Calculated properties

We ran ωB97X-D3(BJ) on gaseous MoH(NHSi(OSiH3)3)(CO)5 and found that its net dipole moment is 1.89 D.
We ran CCSD(T)//ωB97X-D3(BJ) on the gas-phase abstraction MoCl5 + CH3 → MoCl4 + CH3Cl (remark: the same calculation in ωB97M-V missed its lab check on activation energies; its basis overbinds saddles with such heavy atoms, so the barrier is probably too low) and found that its ΔH‡(298 K) relative to separated reactants on the triplet surface is 2.2 kJ/mol.
When Lu5Sn3 [No. 193] (DFT-r2SCAN optimised crystal structure) is calculated with PBEsol, the ⟨vF⟩ is 3.02 ×10⁵ m/s.
We ran r2SCAN+rVV10 on rev-vdW-DF2 geometries on an ordered monolayer of the carboxylic acid C7H6O2 (R-COOH → RCOO* + H*, R = phenyl, H* on a surface anion) on bare monoclinic WO3(001) substrate (2-molecule cell, 3.69 molecules/nm²) (remark: this kind of calculation missed its lab check; such changes were mostly too negative; protons moved, so the layer isn't quite the equation's product) and found that its coating-induced vacuum level shift without band bending is -2.39 eV.
We ran LAK on r2SCAN geometries on a Ga atom (bonded to 4 O; 3.51 Å from the defect) at interstitial H (charge -1; as H on metal; nearest metals In at 1.8 Å, In at 2.3 Å, Ga at 3.2 Å, Zn at 3.5 Å and Ga at 3.5 Å) in InGaZnO4 (amorphous, low density, 5.53 g/cm³) (remark: such values missed their lab check; a learned potential made the glass; usually not the lowest form at this charge) and found that its gallium-71 quadrupolar coupling C_Q is 14.3 MHz.
When interstitial H (H(i)) diffusion in ruthenium monosilicide (RuSi) [No. 221] (H2 pressure of 1 bar, dilute-solution approximation, neglecting tunneling and compound formation) is calculated with r2SCAN+rVV10 + harmonic transition-state theory on rescaled r2SCAN geometries and vibrations (remark: not checked against measurements; rough, as the barrier is comparable to kT), the log₁₀ of the permeability Φ (atoms m⁻¹ s⁻¹) at 100 °C is -8.4, the log₁₀ of the permeability Φ (atoms m⁻¹ s⁻¹) at 400 °C is 4.0 and the log₁₀ of the permeability Φ (atoms m⁻¹ s⁻¹) at 800 °C is 9.7.
When the gas-phase reaction Be(OtBu)2 → Be(OH)(OtBu) + Me2C=CH2 is calculated with transition-state theory on PBE0-D3(BJ) (remark: not checked against measurements), the log10 of the HPL rate constant k∞ in s⁻¹ at 200 °C is -14.0, the log10 of the HPL rate constant k∞ in s⁻¹ at 300 °C is -9.1 and the log10 of the HPL rate constant k∞ in s⁻¹ at 400 °C is -5.6.
We ran PBEsol on HSE06 geometries on As(Si)-H(i) in alpha-quartz silica [No. 154] (charge state +1, total spin 1/2, approximate point group C1) (remark: this charge is never the stable one) and found that its net spin magnetization summed over all As sites is 0.36 electrons, its net spin magnetization summed over all H sites is 0.02 electrons, its net spin magnetization summed over all O sites is 0.60 electrons and its net spin magnetization summed over all Si sites is 0.01 electrons.
We ran RPBE//rev-vdW-DF2 on the reaction SiF2CH3* → SiFCH3* + F* on Si-terminated Mo3Si(110) (remark: not checked against measurements) and found that its reaction energy for separately adsorbed reactants and products is 0.11 eV.
We ran RPBE//rev-vdW-DF2 on the surface reaction MoO2Cl2* + H* ⟶ MoO2Cl* + HCl* on the Mo(321) slab (remark: this method puts whole depositions too far uphill) and found that its reaction energy for separately adsorbed reactants and products is 2.05 eV.
When the gas-phase reaction Sb(OtBu)3 → Sb(OtBu)2 + OtBu is calculated with ωB97M(2)//PBE0-D3(BJ) (remark: not checked against measurements), the bond dissociation enthalpy at 298 K is 330.7 kJ/mol.
We ran rev-vdW-DF2 on the (1 1 3) surface plane of titanium disilicide (TiSi2) [No. 70] (outer planes as cut: Si/Ti/Ti/Si at depths of 0.0/0.2/0.8/1.0 Å, axes: 4.8 × 8.3 × 8.5 Å) (remark: not checked against measurements; the surface reconstructs far from this termination) and found that its surface energy γ (at mid-range chemical potentials) is 2.49 J/m^2, its surface energy γ (Si-poor limit) is 2.47 J/m^2 and its surface energy γ (Si-rich limit) is 2.51 J/m^2.
When the Rh(OAc) + rearranged OAc⁺ + 2e⁻ channel in the electron ionization of gas-phase Rh(OAc)2 is calculated with PBE0-D3(BJ)//ωB97X-D3(BJ) (remark: not checked against measurements), the Eth (thermochemical, 0 K) is 11.79 eV.
When carbon (C) [No. 194] (graphitic phase) is calculated with rev-vdW-DF2, the a is 2.465 angstrom and the unit-cell edge length c is 6.653 angstrom.
When the gas-phase reaction BEt3 + H2S → BEt2(SH) + C2H6 is calculated with PBE0-D3(BJ) (remark: not checked against measurements), the reaction enthalpy at 298 K is -86.8 kJ/mol and the ΔS of reaction at T = 298 K and p = 1 bar is 1 J/(mol K).
We ran HSE06-D3(BJ)//r2SCAN+rVV10 on the reaction Ge2H6(g) → GeH3* + GeH3* (dissociative adsorption) at the two atoms of one dimer (bare Si and bare Si) on Si(001) 2×1 surface, H-terminated away from the reaction site, with one Sb atom in the nearest top-layer site of the same kind not bonded to the reaction site (no H bonded to Sb, surface unit cell of 2.36 nm²) (remark: not checked against measurements) and found that its adsorption energy before reaction (negative if bound) is -0.74 eV and its E_rxn (product vs. separated reactants) is -2.91 eV.
When a surface N atom (bonded to 2 H and Si, and to Cl of the adsorbate; donating an H bond to N; 0.8 Å below the adsorbate-free surface's top heavy atom) beside intact adsorbed ClF3 on a-Si3N4 with 4.3 NH2/nm² and 4.3 NH/nm² (coverage = 0.86/nm2) is calculated with HSE06 ΔSCF on r2SCAN+rVV10 geometries (remark: its lab check passed, but had no case like this; one small patch, and a learned potential made the glass; the surface is metastable, as it has a lower form; at best metastable, as a reacted form is lower), the nitrogen 1s ionisation energy referred to the adsorbate-free surface's vacuum level after calibration against a single measured line is 403.57 eV and the ΔBE(N 1s) vs. the substrate peak is 2.50 eV.
When anatase-phase TiO2 with 2 Al substituted for Ti and 1 O atom removed in a cell of 16 formula units (single SQS, zero stress, space group P1, ideal anatase axes with a ≤ b) is calculated with r2SCAN+rVV10 (remark: not checked against measurements), the a is 3.739 angstrom, the unit cell parameter b is 3.772 angstrom, the cell parameter along the c axis is 9.539 angstrom, the cell volume per formula unit is 33.63 Å³ and the largest departure of a unit-cell angle from 90° is 0.3 degrees.
We ran r2SCAN+rVV10//rev-vdW-DF2 on alpha-Zr5Si4 and found that its formation energy per atom is -0.98 eV/atom. When it is measured, the formation enthalpy is -195.3 kcal/mol, or -0.941 eV/atom (298 K).
When an isolated pair of neutral Ne and Sc atoms (lowest electronic state found, spin-unrestricted) is calculated with scalar-relativistic r2SCAN (remark: spin-contaminated, so the true ground state's may differ), the excess of α over β electrons at an interatomic distance of 0.45 Å is 1, the excess of α over β electrons at an interatomic distance of 2 Å is 1, the excess of α over β electrons at an interatomic distance of 2.2 Å is 1, the excess of α over β electrons at an interatomic distance of 2.4 Å is 1, the excess of α over β electrons at an interatomic distance of 2.6 Å is 1 and the excess of α over β electrons at an interatomic distance of 2.8 Å is 1.
We ran ωB97X-D3(BJ) on gaseous SiCl3(OPh) (name: trichloro(phenoxy)silane) and found that its net Hirshfeld charge on the Si atom is 0.41 e, its lowest Cl Hirshfeld atomic charge is -0.10 e, its most positive stockholder (Hirshfeld) charge of any Cl atom is -0.09 e and its Hirshfeld charge on the phenoxo ligand is -0.13 e.
When bis(ethylcyclopentadienyl)ruthenium adsorbed on amorphous Al2O3 with 7.2×10¹⁴ OH/cm² (cell footprint 1.11 nm², gas pressure set to 10 Pa) is calculated with transition-state theory on rev-vdW-DF2//r2SCAN+rVV10 (remark: not checked against measurements; includes a surface proton's move; one patch of a glass that a learned potential made; the slab has a lower form), the log₁₀ of the equilibrium fractional surface coverage of the undissociated molecule at 250 °C, reactions excluded is -5.2.
We ran r2SCAN-D4//ωB97X-D3(BJ) on the gas-phase ligand-exchange reaction TiF4 + Al(C2H5)3 → Ti(C2H5)F3 + Al(C2H5)2F (remark: not checked against measurements) and found that its enthalpy of the singlet transition state for step 2 of 2 relative to the separated reactants at 298 K is -51.0 kJ/mol.
When gadolinium-doped Hf0.5Zr0.5O2, antipolar orthorhombic phase (Pbca), 6.25% of cation sites doped, 1.56% of oxygen sites vacant as compensation (in-plane cell vectors of the polar phase's (111) plane scaled by -2% biaxial strain, own orientation of lowest energy, one special quasi-random Hf15Zr15Gd2O63 cell) is calculated with PBEsol (remark: not checked against measurements), the film energy relative to the polar orthorhombic phase (Pca2_1) film is -9.0 meV per formula unit.